Computed values

We ran r2SCAN meta-GGA on the (001) facet of MnZrS$_{3}$ [#11] (t$_{film}$ = 14.4 Å) and found that its electron affinity is 5.25 eV.
When the (11$\bar{2}$0) facet of LiAgC$_{2}$ [#187] (t$_{film}$ = 7.5 Å) is calculated with HLE16, the electron affinity is 5.62 eV.
We ran DFT (PBEsol) on the (110) surface of TiRhAs [F-43m] (10.3 Å film) and found that its electron affinity is 4.16 eV.
We ran r²SCAN+D3(BJ) on a 2D sheet of orthorhombic CuGeO$_{3}$ [#51] (2-layer) (remark: not the ground state) and found that its electron affinity is 5.70 eV.
When a 2D sheet of PoBiBr [#156] (1 layer thick) is calculated with DFT-LDA (remark: doubtful), the electron affinity is 4.37 eV.
When the (100) facet of Pb$_{4}$SnSSe$_{4}$ [#87] (t$_{film}$ = 9.5 Å) is calculated with LAK, the electron affinity is 3.34 eV.
When the (110) facet of Mg$_{2}$TaN$_{3}$ [#15] (t$_{film}$ = 9.9 Å) is calculated with DFT (PBEsol), the electron affinity is 2.48 eV.
We ran N12 on the (11$\bar{2}$0) facet of LiBa$_{2}$AgP$_{2}$ [#187] (t$_{film}$ = 8.9 Å) and found that its electron affinity is 2.01 eV.
When the (110) facet of In$_{2}$GaAlS$_{6}$ [#15] (t$_{film}$ = 8.3 Å) is calculated with DFT (PBEsol), the electron affinity is 4.52 eV.
We ran r²SCAN+rVV10 on a 2D sheet of Ca$_{2}$HgI$_{4}$ [#166] (1 layer thick) and found that its electron affinity is 2.75 eV.
We ran DFT-LDA on the (11-20) surface of Ca2MgO3 [P-3m1] (6.5 Å film) and found that its electron affinity is 1.26 eV.
We ran r2SCAN meta-GGA on the (100) facet of La$_{3}$Mn$_{2}$N$_{5}$ [#71] (t$_{film}$ = 3.6 Å) (remark: not the ground state) and found that its electron affinity is 1.48 eV.
When a 2D sheet of CoTeBr [#12] (5-layer) is calculated with rVV10, the electron affinity is 4.73 eV.
When a 2D sheet of Hf$_{2}$Zr$_{2}$TiSe$_{10}$ [#8] (1 layer thick) is calculated with optPBE-vdW, the electron affinity is 5.40 eV.
We ran MS2 on the (10$\bar{1}$0) facet of LiRhSe$_{2}$ [#164] (t$_{film}$ = 13.0 Å) and found that its electron affinity is 4.96 eV.
We ran PBEsol+D3(BJ) on the (100) facet of ordered CdSe$_{0.4}$Te$_{0.6}$ [#44] (t$_{film}$ = 9.0 Å) and found that its electron affinity is 3.99 eV.
When a 2D sheet of ZrS$_{2}$IBr [#2] (1 layer thick) is calculated with DFT-LDA, the electron affinity is 4.67 eV.
We ran DFT-LDA on a sheet of CdPSe2S and found that its electron affinity is 4.17 eV.
When the (001) facet of wolframite-type GaTaO$_{4}$ [#13] (t$_{film}$ = 9.9 Å) is calculated with SCAN+rVV10, the electron affinity is 3.92 eV.
When a sheet of Sn2InSbSe5 [Cmc21] (2 layers) is calculated with HSE06 hybrid DFT, the electron affinity is 3.62 eV.
We ran r²SCAN+rVV10 on the (100) facet of Bi$_{2}$O$_{2}$S [#58] (t$_{film}$ = 3.8 Å) and found that its electron affinity is 3.14 eV.
We ran sX-LDA on the (100) facet of AgIBr$_{2}$ [#12] (t$_{film}$ = 7.4 Å) and found that its electron affinity is 5.10 eV.
We ran HSE06 hybrid DFT on the (010) facet of MgVO$_{3}$ [#63] (t$_{film}$ = 15.2 Å) and found that its electron affinity is 3.07 eV.
When the (010) surface plane of Sr2CoReO6 [#14] (5.5 Å thick layer) is calculated with r2SCAN meta-GGA (remark: not the ground state), the electron affinity is 3.89 eV.